r2SCAN predicts that VRh₃Ge₄ (Pm, #6) has a bulk modulus of 141 GPa.